zircon-type HfSiO₄, Ti_Hf-Al_Si, charge -1, Cs symmetry, local vibrational mode: the 2nd highest of 2, in a phonon gap; r2SCAN meta-GGA (remark: its lab check passed, but had no case like this); change in harmonic vibrational frequency on ¹⁸O labelling of one ¹⁶O lying 1.75 Å from the Al of the defect -23.3 cm⁻¹
wurtzite ZnO, Liᵢ-Ag_Zn, charge 0, Cs symmetry, local vibrational mode: the 2nd highest of 6; r2SCAN meta-GGA (remark: its lab check passed, but had no case like this; may lie within the host's longitudinal optical band); Δω_harm (⁷Li → ⁶Li at the defect) 10.0 cm⁻¹
baddeleyite (ZrO₂), Sr_Zr-C_O, charge +2, at a 3-fold site of O, C1 symmetry, local vibrational mode: the highest of 3; r2SCAN meta-GGA (remark: its lab check passed, but had no case like this; the structure may be metastable in r2SCAN); change in harmonic wavenumber when the defect's carbon-12 atom is replaced by carbon-13 -31.9 cm⁻¹; change in harmonic vibrational frequency on ¹⁸O labelling of one ¹⁶O lying 1.30 Å from the C of the defect -18.3 cm⁻¹
Hf1 O4 Zr1 (Pc), N_O-Mg_Hf, polar orthorhombic phase, Hf and Zr in alternate (001) planes, charge +2, at a 3-fold site of O, C1 symmetry, local vibrational mode: the highest of 2; r2SCAN meta-GGA (remark: its lab check passed, but had no case like this); harmonic ¹⁴N → ¹⁵N isotope shift for the defect N atom -22.8 cm⁻¹
Hf1 O2 (Pca2₁), Sc_Hf-N_O, charge +2, at a 3-fold site of O, C1 symmetry, local vibrational mode: the only one; r2SCAN meta-GGA (remark: its lab check passed, but had no case like this); harmonic ¹⁴N → ¹⁵N isotope shift for the defect N atom -20.2 cm⁻¹
cubic Y2O3 (Ia-3), Hf on Y's site next to interstitial H, charge -1, C1 symmetry, local vibrational mode: the highest of 3; r2SCAN meta-GGA; harmonic frequency shift on replacing the defect's hydrogen with deuterium -333.3 cm⁻¹; harmonic H/D frequency ratio with the defect's H replaced by D 1.397
bixbyite In2O3 (Ia-3), Si on In's site next to interstitial O, charge +2, C1 symmetry, local vibrational mode: the 3rd highest of 5; r2SCAN meta-GGA (remark: its lab check passed, but had no case like this); harmonic ¹⁶O → ¹⁸O isotope shift for the defect O atom -1.8 cm⁻¹; ²⁸Si→³⁰Si isotope shift of the harmonic frequency for the defect's Si atom -4.3 cm⁻¹
alpha-GaN, Mg_Ga, charge -1, C3v symmetry, local vibrational mode: the 2nd highest of 2, in a phonon gap; r2SCAN meta-GGA (remark: its lab check passed, but had no case like this); harmonic wavenumber shift Δν̃ of the ²⁶Mg-labelled defect relative to the ²⁴Mg defect -5.1 cm⁻¹
zinc-blende SiGe, V_Si-B_Ge, an ordered alloy, charge 0, C3v symmetry, local vibrational mode: the 3rd highest of 3, 2-fold degenerate, in a phonon gap; r2SCAN meta-GGA (remark: its lab check passed, but had no case like this; a nearby empty level may soften the modes too much; may depend on the cell's size and k-points); Δω_harm (¹¹B→¹⁰B at defect B) 1.4 cm⁻¹
2H-MoS₂ (P6₃/mmc), O_S-N_S, 2H polytype, at the measured lattice, charge -1, C3v symmetry, local vibrational mode: the 3rd highest of 3, shared by the defect's N and O; r2SCAN meta-GGA; harmonic ¹⁴N → ¹⁵N isotope shift for the defect N atom -5.7 cm⁻¹; harmonic ¹⁶O → ¹⁸O isotope shift for the defect O atom -13.6 cm⁻¹
zinc-blende InP (F4̄3m), P_In-C_P, charge -1, C3v symmetry, local vibrational mode: the 5th highest of 6, in a phonon gap; r2SCAN meta-GGA (remark: its lab check passed, but had no case like this); change in harmonic wavenumber when the defect's carbon-12 atom is replaced by carbon-13 -0.9 cm⁻¹
wurtzite AlN (P6₃mc), Nᵢ-Nᵢ, charge +1, C1 symmetry, local vibrational mode: the 2nd highest of 3, shared by the defect's N and N; r2SCAN meta-GGA; Δω_harm (¹⁴N → ¹⁵N at both defect N sites) -31.8 cm⁻¹; change in harmonic vibrational wavenumber when one ¹⁴N lying 1.41 Å from the defect's nitrogen is replaced by ¹⁵N -7.2 cm⁻¹
MgO (Fm-3m), Li on Mg's site next to interstitial H, charge 0, Cs symmetry, local vibrational mode: the 2nd highest of 2, a bend or wag of H across its bond to O; r2SCAN meta-GGA; harmonic frequency shift on replacing the defect's hydrogen with deuterium -311.1 cm⁻¹; harmonic H/D frequency ratio with the defect's H replaced by D 1.342; Δω_harm (⁷Li → ⁶Li at the defect) 5.3 cm⁻¹
zinc-blende AlAs (F4̄3m), O_As-C_As, charge 0, Cs symmetry, local vibrational mode: the 10th highest of 12 found about its light atoms, mostly of atoms other than the defect's C and O, in a phonon gap; r2SCAN meta-GGA (remark: its lab check passed, but had no case like this; further local modes may be missing); change in harmonic wavenumber when the defect's carbon-12 atom is replaced by carbon-13 -0.9 cm⁻¹
α-quartz GeO₂ (P3₁21), V_O-P_Ge, charge -1, C1 symmetry, local vibrational mode: the 3rd highest of 7, mostly of atoms other than the defect's P, in a phonon gap; r2SCAN meta-GGA (remark: its lab check passed, but had no case like this); change in harmonic vibrational frequency on ¹⁸O labelling of one ¹⁶O lying 1.58 Å from the P of the defect -16.0 cm⁻¹
beta-Ga2O3 (C2/m), Si on Ga's site next to interstitial O, charge -1, at a 4-fold site of Ga, C1 symmetry, local vibrational mode: the 2nd highest of 3; r2SCAN meta-GGA (remark: its lab check passed, but had no case like this; the structure may be metastable in r2SCAN); ²⁸Si→³⁰Si isotope shift of the harmonic frequency for the defect's Si atom -2.4 cm⁻¹; harmonic ¹⁶O → ¹⁸O isotope shift for the defect O atom -6.5 cm⁻¹; harmonic mode shift Δν upon ¹⁸O labeling of one ¹⁶O site 2.34 Å away from the defect O -17.6 cm⁻¹
2H-WSe₂, Hᵢ-Ta_W, 2H polytype, at the measured lattice, charge 0, C2v symmetry, local vibrational mode: the highest of 3; r2SCAN meta-GGA; harmonic frequency shift on replacing the defect's hydrogen with deuterium -411.0 cm⁻¹; harmonic H/D frequency ratio with the defect's H replaced by D 1.412
alpha-Ge, Liᵢ-Sn_Ge, at the measured lattice, charge +1, C2v symmetry, local vibrational mode: the highest of 3; r2SCAN meta-GGA; Δω_harm (⁷Li → ⁶Li at the defect) 25.8 cm⁻¹
α-Al2O3 (R-3c), C on Al's site next to Si on Al's site, charge +1, C3 symmetry, local vibrational mode: the only one, 2-fold degenerate; r2SCAN meta-GGA (remark: its lab check passed, but had no case like this); change in harmonic wavenumber when the defect's carbon-12 atom is replaced by carbon-13 -31.0 cm⁻¹
zinc-blende GaSb, Hᵢ-V_Ga, charge -2, C3v symmetry, local vibrational mode: the 2nd highest of 2, a bend or wag of H across its bond to Sb, 2-fold degenerate; r2SCAN meta-GGA (remark: less sure, as it changed much with one k-point); harmonic frequency shift on replacing the defect's hydrogen with deuterium -103.7 cm⁻¹; harmonic H/D frequency ratio with the defect's H replaced by D 1.365
hexagonal La₂O₃ (P3̄m1), Sr_La-Si_La, charge 0, C1 but nearly Cs symmetry, local vibrational mode: the highest of 4, mainly a stretch of O-Si; r2SCAN meta-GGA (remark: its lab check passed, but had no case like this); ²⁸Si→³⁰Si isotope shift of the harmonic frequency for the defect's Si atom -13.6 cm⁻¹; change in harmonic vibrational frequency on ¹⁸O labelling of one ¹⁶O lying 1.65 Å from the Si of the defect -16.8 cm⁻¹
zinc-blende GaAs (F4̄3m), V_Ga-Si_Ga, charge 0, Cs symmetry, local vibrational mode: the highest of 3; r2SCAN meta-GGA (remark: the ground state's spin is unsure); ²⁸Si→³⁰Si isotope shift of the harmonic frequency for the defect's Si atom -10.4 cm⁻¹
cubic BAs, C_As-As_B, charge -1, C3v symmetry, local vibrational mode: the highest of 4, 2-fold degenerate; r2SCAN meta-GGA (remark: the cell may be too small; may depend on the cell's size and k-points); change in harmonic wavenumber when the defect's carbon-12 atom is replaced by carbon-13 -19.2 cm⁻¹
Te1 Zn1 (F4̄3m), Hᵢ-Cl_Te, charge 0, C2v symmetry, local vibrational mode: the 4th highest of 4; r2SCAN meta-GGA; harmonic wave-number shift on replacing ³⁵Cl by ³⁷Cl at the defect's Cl -4.4 cm⁻¹